According to ωB97X-D3(BJ), gaseous RuCpEt(CO)⁺ (doublet, cation of: carbonyl(cyclopentadienyl)(ethyl)ruthenium) has a Hirshfeld spin population on the ethyl ligand of 0.08 and a Hirshfeld spin population on the carbonyl ligand of 0.07.
According to r²SCAN, cubic gold (Au) [Fm$\bar{3}$m, cubic] (in tension along [100], other stresses relaxed) (remark: past the first instability in r2SCAN) has a lateral strain ε$_{lat}$ normal to the plane containing the load axis and [010] at 10% longitudinal tensile strain of -3.8 %, a lateral strain ε$_{lat}$ normal to the plane containing the load axis and [010] at 12.5% longitudinal tensile strain of -4.4 %, a lateral strain ε$_{lat}$ normal to the plane containing the load axis and [010] at 15% longitudinal tensile strain of -5.0 %, a lateral strain ε$_{lat}$ normal to the plane containing the load axis and [010] at 17.5% longitudinal tensile strain of -5.5 %, a lateral strain ε$_{lat}$ normal to the plane containing the load axis and [010] at 20% longitudinal tensile strain of -5.9 % and a lateral strain ε$_{lat}$ normal to the plane containing the load axis and [010] at 22.5% longitudinal tensile strain of -6.3 %.
According to r2SCAN+rVV10, the reaction H2O(g) → OH* + H* (dissociative adsorption) at neighbouring atoms of two dimers in one row (bare Ge and bare Ge) on 2×1 reconstruction of the clean Ge(001) surface (2.56 nm² cell) has a TS distance between the O and Ge atoms that become bonded of 1.95 Å, a TS distance between the H and Ge atoms that become bonded of 1.75 Å, a TS bond length of the O–H bond that is cleaved of 1.43 Å and a lower limit of the transition-state imaginary frequency of 1143 cm^-1.
According to r2SCAN molecular dynamics, one impact of a neutral 35 eV Ar atom on NH$_2$- and NH-terminated a-Si$_3$N$_4$ (rearranged structure) (incident along the normal, aimed at a point 0.1 Å from the middle of the widest gap between the top atoms, on a line that passes 1.87 Å from H 2.1 Å below the top and 0.54 Å from N 3.1 Å below the top, slab at 0 K, depths below the host's highest atom, negative above it) (remark: the slab is thin for this impact; one trajectory, not a mean; a learned potential made the glass) has a projectile depth at 42.4 fs of 3.13 Å, a projectile depth at 96.5 fs of 4.20 Å, a projectile depth at 208.5 fs of 3.14 Å, a projectile depth at 254.4 fs of 2.14 Å and a projectile depth at 313.1 fs of 0.46 Å.
At the B2GP-PLYP-D3(BJ)//ωB97X-D3(BJ) level, the gas-phase ion-pair formation e⁻ + ZnCl(NC4H8) → ZnCl⁻ + NC4H8⁺ (rearranged) + e⁻ (ligand: pyrrolidino) (remark: not checked against measurements) shows a thermodynamic threshold energy at 0 K of 5.92 eV.
According to ωB97M-V//r2SCAN+rVV10, the reaction La* + Hacac(g) → La(acac)* + H* (on O) at a top La atom (originally bonded to 6 O) on clean hexagonal La$_2$O$_3$(0001) surface (1.20 nm² cell) (remark: not checked against measurements) has an energy change on ligand uptake of -2.03 eV.
At the RPBE level, a silicon dangling bond back-bonded to three silicon atoms near the interface of Al$_2$O$_3$ with Si(001) (0.9 Å into the Si from interface 1, the upper (001) face of Si against Al2O3, total charge 0, reaction: Si• + H2O → Si-OH + H) (remark: one path at one site in one model; the bonds that change differ from those named; the released atom ends up bonded, not free; not checked against measurements) shows an E$_{TS}$ − E$_{FS}$ of 1.59 eV.
At the ωB97M-V//ωB97X-D3(BJ) level, the gas-phase dissociative ionization e⁻ + Cu(acac)(CO) → Cu(CO) + acac⁺ (rearranged) + 2 e⁻ (acac: acetylacetonato) (remark: not checked against measurements) shows a thermodynamic threshold energy at 0 K of 12.76 eV.
According to HSE06 on r2SCAN geometries, an O atom (bonded to 2 In and 1 Ga; 3.89 Å from the defect) at interstitial H (charge +1; as a hydroxyl; nearest metals Zn at 2.4 Å, In at 2.6 Å, In at 2.7 Å, In at 2.8 Å and In at 2.8 Å) in amorphous InGaZnO4 (cooled at 3 K/ps) (remark: such values missed their lab check; a learned potential made the glass) has a ¹⁷O C_Q of 5.86 MHz.
According to r²SCAN, O-vacancy defect near the interface of an amorphous SiO$_2$ film on amorphous InGaZnO$_4$ (model #2) (5.4 Å into the amorphous SiO2 from interface 1, total charge +1, reaction: Si-H-Si → Si-Si + H on a nearby anion) (remark: one path at one site in one model; the products have a lower arrangement; only H's modes are counted; not checked against measurements) has a zero-point energy of the transition state minus that of the reactant state, with hydrogen of -0.086 eV, a change in forward barrier height due to zero-point energy, deuterated of -0.061 eV, a ZPE correction to the reverse activation energy (H) of -0.164 eV, a ZPE correction to the reverse activation energy (D) of -0.116 eV, a zero-point vibrational energy (ZPVE) correction to the energy of reaction, with H of 0.077 eV and a zero-point vibrational energy (ZPVE) correction to the energy of reaction, deuterium case of 0.055 eV.
At the HSE06 ΔSCF level, an O atom (bonded to 2 Hf at 1.97 to 2.64 Å and 1 Zr at 2.03 Å; 2.7 Å from the defect's centre; 3.1 Å into the orthorhombic Hf0.5Zr0.5O2 from the interface) at an O vacancy (charge 0; 5.7 Å into the orthorhombic Hf0.5Zr0.5O2 from the interface) in a stack of (100)-oriented orthorhombic Hf$_{0.5}$Zr$_{0.5}$O$_2$ on amorphous SiO$_2$ (remark: atoms' shifts narrowly missed their lab check; one small model of the interface; the alloy is an ordered stand-in) shows a core-level O 1s binding-energy shift (relative to the mean line inside the orthorhombic Hf0.5Zr0.5O2 without the defect) of -0.73 eV.
At the CCSD(T)//PBE0-D3(BJ) level, the gas-phase reaction GaF3(CO) → GaF3 + CO shows a bond dissociation energy at 298 K (as an enthalpy) of 48.3 kJ mol⁻¹.
According to GGA-PBEsol, the band of the scissor of CH2 bonded to C and N (mixed with the antisymmetric deformation of CH3 bonded to C; antisymmetric deformation of CH3 bonded to N; 2 modes per cell) at the reacting site after the step Hf(NEtMe)4 → Hf(NEtMe)3* + NEtMe* on clean p(2×2)-reconstructed Si(100) surface with asymmetric dimers (1.2 nm² cell) (remark: the product may have lower forms) has a mean harmonic wavenumber weighted by IR intensity of 1385 cm^-1.
According to ωB97M-V/SMD//B3LYP-D4 with no outer waters, the aqueous equilibrium [WO4]²⁻ + C2H4O2 + H2O ⇌ [WO2(C2H3O2)(OH)3]²⁻ (ligand, in any protonation state: acetate) (remark: not checked against measurements, and ωB97M-V/SMD's mean absolute error on binding constants is 8.1 log units) has a logarithmic equilibrium constant log K at 25 °C of -2.6 and a standard reaction free energy ΔG° at 25 °C of 14.7 kJ mol⁻¹.
At the vdW-DF2 level, AlMe2(OiPr) adsorbed on Mo(110), with half a layer of O in threefold hollows (2×1) (coverage 0.89 per nm², reacted: split into AlC4H10O (on Mo and O) and CH3 (on Mo), 1 Al-C bond opened) (remark: not checked against measurements; counts from the monomer, though the vapour can be largely dimers; other products may be lower) shows an E$_{ads}$ for reactive adsorption from the gas phase (negative if exothermic) of -2.24 eV.
At the harmonic transition-state theory on r2SCAN+rVV10//rev-vdW-DF2 level, the reaction AlH(Cp)* → AlH* + (Cp)* on Al/Ni-terminated NiAl(110) (remark: the same calculation in rev-vdW-DF2 missed its lab check on barriers; the barrier may be too low, as DFT didn't follow the whole path) shows a log₁₀ of the forward rate constant k$_f$ (s⁻¹) at 200 °C of -2.6, a log₁₀ of the forward rate constant k$_f$ (s⁻¹) at 300 °C of 0.0, a log₁₀ of the forward rate constant k$_f$ (s⁻¹) at 400 °C of 1.8 and a lg(k$_{rev}$/s⁻¹) at 300 °C, site-normalised, unit coverages of 2.0.